Relaxed structures from a DFT study of interstitial Na near the interface of amorphous Al2O3 on amorphous InGaZn4O7

They can include metastable forms and reference structures, such as a clean host or a free molecule. Learned potentials proposed many of the starting structures, and made any amorphous part.

A periodic cell (Al104Ga22In22NaO310Zn88, charge +1), relaxed in HSE06:
547
Lattice="11 11 0 -11 11 0 0 0 25.5228" pbc="T T T"
Zn 3.54 4.355 0.017
Al 3.626 12.332 0.038
Zn 3.57 15.373 0.046
Zn 0.567 1.339 0.171
O -2.43 7.743 0.164
Zn 0.57 12.327 0.193
O -5.514 14.82 0.153
O 5.518 14.878 0.17
O -2.409 18.768 0.199
Al -0.3 4.567 0.31
Al -0.285 15.571 0.34
Zn 2.234 6.991 0.391
Zn -0.478 7.884 0.412
Zn -5.895 8.625 0.373
Zn 5.104 8.649 0.394
Zn 2.262 17.963 0.359
Zn -0.454 18.895 0.439
Ga -4.347 11.486 0.499
Ga 6.652 11.502 0.501
O -3.977 9.72 0.559
O 7.017 9.733 0.58
In -3.418 5.816 0.669
In -3.387 16.834 0.683
O -7.786 8.836 0.767
O 3.21 8.839 0.774
O 3.005 5.592 1.395
O -4.974 7.194 1.426
O 6.028 7.206 1.427
Zn -2.381 13.298 1.405
Zn 8.624 13.307 1.411
O 3.006 16.604 1.427
O -7.068 12.866 1.658
O 3.958 12.861 1.692
O -0.557 1.556 1.808
O -0.564 12.559 1.823
O -3.228 3.989 2.062
O -0.116 4.46 2.092
O 0.885 7.588 2.078
In -3.241 8.451 2.103
In 7.756 8.451 2.124
O -4.136 12.363 2.097
O 6.877 12.369 2.103
O -3.231 14.981 2.053
O -0.119 15.473 2.122
O 0.878 18.6 2.099
In -5.287 14.193 2.249
In 5.719 14.196 2.265
Zn 4.466 6.514 2.358
Zn 4.468 17.522 2.379
Zn 1.372 5.678 2.554
O -2.312 6.593 2.551
Zn -8.622 8.901 2.599
Zn 2.366 8.909 2.612
Zn 1.371 16.7 2.57
O -2.338 17.58 2.561
Zn -0.287 10.9 2.786
Zn 10.706 10.897 2.769
O -1.458 9.36 2.938
O -9.321 10.687 3.022
O 1.678 10.692 3.033
Ga -7.943 11.968 3.025
Ga 3.057 11.966 3.048
O -1.455 20.353 2.954
Zn 0.339 2.789 3.149
Zn 0.334 13.792 3.162
O 4.876 4.875 3.295
O 4.871 15.875 3.307
Zn -0.511 7.686 3.511
Zn -0.496 18.696 3.542
In -2.06 4.827 3.638
O -7.199 7.918 3.616
O 3.8 7.91 3.6
O -4.038 9.588 3.619
O 6.966 9.591 3.635
In -2.067 15.817 3.642
O 2.182 2.444 3.791
O -6.605 11.023 3.831
O 4.408 11.012 3.83
Zn -4.697 11.649 3.85
O 2.181 13.454 3.795
Zn 6.317 11.648 3.851
O 1.964 5.456 4.429
Zn -5.703 8.945 4.432
Zn 5.284 8.952 4.416
O -5.467 13.548 4.353
O 5.546 13.541 4.356
O 1.957 16.479 4.446
In 3.45 3.853 4.625
Ga -2.363 10.015 4.583
Ga 8.65 10.013 4.595
In 3.431 14.871 4.632
O -0.788 3.402 4.675
O -0.794 14.404 4.691
Zn -5.249 5.724 4.83
O 0.925 8.384 4.834
O -0.737 11.169 4.774
O 10.28 11.17 4.767
Zn -5.236 16.715 4.821
O 0.929 19.399 4.868
O -1.034 6.308 5.018
Zn 2.606 7.306 5.049
O -1.045 17.32 5.023
Zn -9.955 10.352 5.119
Zn 2.614 18.328 5.078
Zn 1.007 10.333 5.171
O -3.422 5.027 5.273
O -3.334 11.433 5.346
O -3.418 16.011 5.285
O 7.68 11.429 5.352
O -4.66 7.376 5.548
O 6.356 7.371 5.535
In 0.391 4.834 5.726
Zn -6.756 11.472 5.721
Zn 4.261 11.483 5.713
In 0.38 15.852 5.733
O -2.083 8.631 5.767
O -2.073 19.642 5.796
Ga -2.884 6.868 5.895
Zn 9.419 12.547 5.926
Zn -1.594 12.558 5.93
Ga -2.871 17.868 5.899
O 4.64 4.647 6.076
O 4.635 15.647 6.079
O 5.087 9.746 6.18
O -5.909 9.753 6.186
O -8.609 11.218 6.207
O 2.398 11.251 6.171
In -4.563 14.221 6.185
In 6.442 14.232 6.172
In -0.258 7.941 6.561
In -0.246 18.966 6.595
O 1.799 3.588 6.671
O 1.795 14.61 6.668
O 3.234 7.735 6.82
Zn -4.376 10.827 6.906
Zn 6.628 10.815 6.897
O 3.237 18.749 6.851
Zn 1.511 1.664 7.035
O -5.649 12.47 7.013
O 5.373 12.47 7.004
Zn 1.513 12.684 7.015
O 8.187 13.473 7.13
Zn -5.695 8.142 7.217
Zn 5.301 8.125 7.189
O -2.832 13.451 7.162
O 0.555 6.171 7.404
Zn 2.758 9.604 7.388
O 0.554 17.178 7.42
O 0.726 9.482 7.459
Zn -8.248 9.605 7.47
O -0.308 1.47 7.598
O -0.308 12.507 7.582
O 0.746 20.438 7.57
O -2.28 6.909 7.715
O -2.285 17.907 7.728
Zn 4.679 5.128 7.962
Zn 4.674 16.131 7.964
Zn 2.317 6.798 8.214
O -4.747 15.064 8.189
O 6.243 15.052 8.185
Zn 2.314 17.825 8.248
Zn -1.298 2.869 8.537
Ga 1.969 3.847 8.523
O -5.414 6.773 8.526
O 5.602 6.775 8.508
O -4.245 9.68 8.451
O 6.773 9.7 8.456
Ga 1.954 14.868 8.519
Zn 0.005 10.851 8.595
Zn -6.765 12.214 8.584
Zn 4.227 12.215 8.553
Zn -1.312 13.876 8.56
Zn 0.034 21.843 8.66
Zn -3.704 5.637 8.824
Zn -4.013 13.399 8.826
Zn 7 13.374 8.778
Zn -3.687 16.648 8.81
Zn -0.761 5.734 8.935
O -7.168 10.328 8.94
O 3.812 10.334 8.855
O -8.456 13.13 8.889
O 2.55 13.152 8.871
Zn -0.752 16.74 8.955
O 3.111 5.141 9.103
In -2.692 8.518 9.101
In 8.32 8.534 9.104
O 3.105 16.148 9.108
O -2.216 4.474 9.324
O 0.396 4.031 9.417
O 0.394 15.033 9.442
O -2.215 15.491 9.362
O -1.527 10.146 9.667
O 9.496 10.133 9.713
O 2.349 7.745 9.837
O 5.68 12.431 9.912
O -5.332 12.456 9.949
O 2.397 18.743 9.89
Zn -5.317 10.27 10.082
Zn 5.704 10.293 10.073
O 8.557 13.048 10.075
O -2.44 13.074 10.112
O 1.134 11.006 10.21
O -0.555 7.137 10.254
O -9.83 10.988 10.272
O -0.532 18.141 10.27
O -3.479 7.102 10.385
Zn -5.49 7.3 10.385
Zn 5.53 7.297 10.361
O -3.466 18.129 10.405
In 2.808 9.656 10.59
In -8.147 9.639 10.714
Ga -2.464 11.381 10.805
Ga 8.549 11.378 10.822
In 2.115 12.735 10.938
Ga 1.081 7.278 11.047
In -8.854 12.712 10.98
Ga -2.584 3.688 11.085
O 4.729 8.887 11.14
Ga -2.593 14.725 11.13
Ga 1.1 18.285 11.071
Zn 3.467 5.13 11.223
Zn 3.459 16.143 11.213
O -6.231 8.866 11.253
Zn -0.234 9.972 11.315
O 6.605 14.92 11.348
Zn 0.395 4.41 11.374
O 7.153 10.416 11.398
O -3.874 10.455 11.382
Ga -5.621 13.511 11.424
Ga 5.391 13.519 11.354
O -4.41 14.93 11.39
Zn 0.371 15.44 11.411
Zn -0.216 20.987 11.396
O -7.326 14.212 11.467
O 3.688 14.217 11.464
Zn -2.037 6.96 11.695
O 3.476 11.356 11.714
Zn -2.012 17.994 11.707
O -1.417 4.944 11.819
O -6.06 6.163 11.941
O 4.92 6.205 11.939
O -7.526 11.345 11.854
O -1.431 15.992 11.872
O 1.183 8.842 12.001
O 1.2 19.835 12.046
O 1.693 5.793 12.058
O 0.677 13.662 12.129
O 1.697 16.794 12.076
O 0.713 2.668 12.155
O -1.232 11.392 12.163
O 9.764 11.416 12.187
O -1.685 8.675 12.58
O -1.582 19.651 12.681
Zn -4.539 5.318 12.774
Zn 4.655 7.978 12.848
Zn -4.553 16.357 12.788
O -2.538 2.653 12.894
O -2.527 13.696 12.935
Zn -6.255 7.87 12.981
Zn -3.315 9.617 13.018
Zn 7.786 9.615 13.032
Ga -0.819 1.967 13.114
O 5.611 12.68 13.109
Ga -0.844 12.938 13.055
O -5.385 12.689 13.169
Al 4.086 11.617 13.312
Al -6.891 11.588 13.453
O -3.013 6.252 13.616
Zn -0.093 8.652 13.617
O -3.032 17.294 13.66
Zn 0.055 19.628 13.707
Zn -1.366 5.272 13.76
Zn -1.346 16.39 13.829
O 2.963 7.606 13.914
O 3.033 18.577 13.895
Al 1.898 6.129 14.003
Al 2.04 17.109 14.029
Zn 1.535 2.732 14.144
O 0.131 6.751 14.133
O -4.658 8.324 14.146
O 6.198 8.326 14.132
Ga 7.116 13.432 14.113
Ga -3.903 13.483 14.145
Zn 1.512 13.812 14.108
Zn 4.303 14.266 14.051
O 4.197 10.082 14.213
O 3.099 12.714 14.157
O 2.776 15.485 14.237
O 2.717 4.51 14.299
O -7.844 12.712 14.313
Zn -6.71 14.286 14.259
O 6.2 15.077 14.338
O 0.284 17.76 14.316
O 0.168 1.279 14.443
O -0.443 3.771 14.384
O -6.758 10.035 14.367
O -0.297 14.975 14.408
O -4.818 15.146 14.357
O 0.033 12.455 14.529
O 1.085 9.812 14.647
O 7.22 10.593 14.626
O -3.807 10.65 14.632
Al 2.698 9.162 14.775
O 1.269 20.685 14.84
Al -3.396 7.33 14.986
Al -8.126 8.967 14.956
Al -3.538 18.335 15.01
Al 5.719 9.857 15.244
Al -5.209 9.758 15.288
Na 4.588 7.391 15.536
Al 0.286 11.114 15.54
Al -10.616 11.034 15.58
O -1.851 7.832 15.814
O -3.206 12.915 15.797
O 7.786 12.859 15.769
O 1.584 6.007 15.919
Al -0.032 6.795 15.966
O 9.74 10.425 15.978
O -1.321 10.463 15.975
Al -2.914 11.203 16.008
Al 8.138 11.153 15.988
Al 5.927 15.768 16.046
O 4.419 16.699 16.034
O 1.946 17.035 16.033
O -2.187 18.895 15.979
Al -0.31 3.809 16.11
O 4.584 14.22 16.133
Al -0.158 14.834 16.115
Al 3.031 15.43 16.15
Al -5.088 15.68 16.143
Al 0.34 17.718 16.118
Al 2.648 4.587 16.198
O -6.147 14.144 16.193
O -4.448 17.401 16.197
O 1.414 3.269 16.306
O 4.206 5.53 16.331
O -4.058 6.349 16.279
O 1.554 14.276 16.271
O 3.095 8.832 16.406
O -1.02 5.431 16.546
O 5.341 11.186 16.526
O -7.805 8.45 16.601
O -5.646 11.125 16.614
O 6.114 8.845 16.701
O -4.587 8.874 16.716
O -0.771 16.486 16.675
O -3.656 4.117 16.993
O 0.354 8.217 17.032
Al -1.226 9.015 16.974
O 0.898 11.57 17.041
O -3.512 15.224 17.009
Al -1.292 19.966 16.993
O -10.05 11.558 17.074
Al 4.848 12.78 17.11
O 0.333 19.224 17.058
O -1.178 2.869 17.244
Al -6.082 12.745 17.202
O -1.129 13.989 17.249
Al 3.506 17.491 17.401
Al -2.554 5.389 17.517
Al 1.657 13.002 17.519
Al 7.954 13.526 17.522
Al -2.981 13.571 17.528
Al 1.637 2.017 17.581
Al -2.263 16.299 17.647
Al 1.99 8.648 17.713
O 7.717 10.891 17.712
Al 6.475 7.405 17.841
Al -4.579 7.463 17.837
O -3.248 10.985 17.755
Al 1.934 19.674 17.838
O 3.305 12.498 17.94
O 3.117 15.717 17.941
Al 3.659 6.046 17.95
Al -4.886 10.224 18.009
Al 6.04 10.185 17.961
O -7.681 12.547 17.978
O 2.907 4.494 18.084
O 6.166 13.291 18.218
O -4.736 13.345 18.272
O -5.989 6.581 18.452
O -3.133 17.545 18.543
O 5.198 6.388 18.64
O -3.243 6.603 18.625
O 2.55 7.215 18.581
O 2.397 18.192 18.614
O -1.496 9.404 18.677
O -1.489 20.42 18.702
O 2.194 9.988 18.83
O -8.771 10.039 18.861
O 1.134 13.924 18.923
O 1.052 2.843 19.027
O -2.125 12.87 19.046
Al -0.846 3.048 19.101
O -1.882 4.548 19.066
O 6.039 8.749 19.098
O -5.01 8.819 19.102
O 8.77 12.845 19.06
Al -0.729 14.041 19.122
Al -2.026 11.115 19.244
Al 8.927 11.096 19.241
Al 3.317 11.282 19.228
O -1.742 15.548 19.201
O 5.076 11.046 19.308
O -5.881 11.149 19.341
Al -7.65 11.335 19.272
Al 2.538 15.179 19.489
Al 2.458 4.02 19.734
Al 5.737 14.072 19.721
Al -5.165 14.053 19.794
O -4.556 4.663 20.047
O 1.124 5.328 20.053
Al -5.805 5.908 20.075
O 0.751 8.368 20.149
Al -0.976 8.454 20.056
O 3.949 14.089 20.105
O 1.153 16.27 20.076
Al -0.98 19.504 20.102
Al -2.821 5.6 20.157
O -6.97 14.038 20.195
O -4.438 15.626 20.194
Al -2.756 16.601 20.209
O 0.744 19.407 20.172
Al 5.306 5.843 20.312
Al 2.015 6.981 20.317
O -0.311 11.221 20.265
O 10.68 11.251 20.283
Al 2.037 17.945 20.334
Al -9.811 10.147 20.442
Al 1.185 10.114 20.406
O -1.608 6.932 20.474
O -1.674 18.008 20.502
O 3.616 5.528 20.641
Al -5.95 8.602 20.584
Al 5.091 8.603 20.591
O -3.209 10.785 20.558
O 7.76 10.783 20.57
O 3.577 16.558 20.634
Al 6.102 11.311 20.838
O -8.525 11.4 20.809
O 2.46 11.38 20.777
Al -4.857 11.289 20.875
O -0.558 3.068 20.953
O -7.674 8.303 20.975
O 3.359 8.286 20.969
O -0.416 13.983 20.954
O 5.898 13.026 21.133
O -5.13 7.124 21.19
O -4.984 13.015 21.208
O 5.923 7.153 21.285
Al 0.454 4.441 21.395
Al 0.6 15.332 21.432
O -1.471 9.146 21.627
Al -0.267 1.456 21.65
O -5.68 9.946 21.664
O 5.321 9.961 21.666
Al -0.226 12.386 21.681
O -1.471 20.184 21.677
Al 4.255 13.611 21.846
O 2.105 3.804 21.909
Al -6.597 13.554 21.903
O -2.654 5.542 22.022
O 2.215 14.732 22.048
O 1.854 6.638 22.124
O -2.589 16.543 22.071
O 1.85 17.614 22.138
Al -1.957 7.282 22.185
Al -2.563 10.455 22.227
Al 8.421 10.491 22.245
Al -1.96 18.293 22.233
O 0.956 10.053 22.348
O -10.03 10.062 22.381
Al 3.266 5.315 22.494
O -1.747 12.103 22.524
O 9.241 12.131 22.529
Al 3.299 16.312 22.508
Al -8.636 11.303 22.591
Al 2.366 11.291 22.569
Al -8.005 8.04 22.745
Al 3.005 8.04 22.746
O -7 12.1 22.789
O 3.971 12.122 22.765
O -6.268 15.056 22.82
O 4.727 15.059 22.813
O 1.084 1.627 22.879
O 1.092 12.587 22.938
O -0.253 4.843 22.964
O -3.354 7.922 23
O -4.133 11.269 23.007
O 6.853 11.305 23.016
O -0.187 15.783 22.969
Al -5.005 7.188 23.082
O 7.659 7.912 23.08
O -6.769 6.8 23.157
O 4.226 6.784 23.167
Al 5.992 7.214 23.165
O -0.549 7.48 23.271
O -0.537 18.482 23.285
Al -2.078 4.591 23.352
Al -0.358 9.285 23.37
Al -5.91 10.515 23.394
Al 5.084 10.556 23.386
O -3.427 14.361 23.417
O 7.548 14.369 23.402
Al -2.012 15.556 23.366
Al -0.366 20.301 23.383
O -7.718 9.813 23.477
O 3.268 9.823 23.473
Al -3.086 12.631 23.544
Al 0.833 6.348 23.648
Al 7.904 12.654 23.553
Al 1.63 3.249 23.701
Al 0.842 17.338 23.657
Al 1.662 14.246 23.771
O -2.003 9.918 23.885
O 8.989 9.953 23.912
O 2.259 5.038 24.027
Al -4.943 15.197 24.03
Al 6.039 15.201 24.008
O -5.23 8.834 24.092
O 5.754 8.857 24.106
O 2.295 16.072 24.085
O -4.441 5.857 24.214
O 1.963 7.84 24.215
O 1.958 18.847 24.215
O -4.46 16.855 24.265
Al -3.283 8.875 24.544
Al 7.733 8.901 24.584
O -7.99 13.714 24.689
O 3.032 13.719 24.756
O 0.391 3.151 25.048
Al -8.864 9.554 24.987
Al 2.137 9.557 24.994
O -1.924 4.729 25.129
O 0.321 9.511 25.075
O -5.942 11.384 25.082
O 5.054 11.397 25.085
O 0.411 14.149 25.097
O -1.9 15.728 25.139
O 0.32 20.518 25.09
O -2.971 12.452 25.267
O 8.024 12.475 25.274
O 0.364 6.134 25.41
O -8.82 11.315 25.439
O 0.368 17.138 25.425
O 2.184 11.304 25.496
Al -7.373 12.342 25.517
